Simulation summary

Within r2SCAN molecular dynamics, the recoil ejection of H from the surface of initially bare Si(100), with buckled dimers (p(2×2)), then modified (added HF: 6.8 per nm²) (kick along the outward normal to the H atom, which has 1 H-Si bond to the surface and lies 1.88 Å below the highest atom, 1.18 nm² cell at 0 K, one trajectory after a recoil of 3.729 eV) is found to have a restoring force on the hydrogen atom at t = 42.91 fs of -0.01 eV/Å, a restoring force on the hydrogen atom at t = 53.41 fs of 0.00 eV/Å and a restoring force on the hydrogen atom at t = 62.41 fs of 0.01 eV/Å.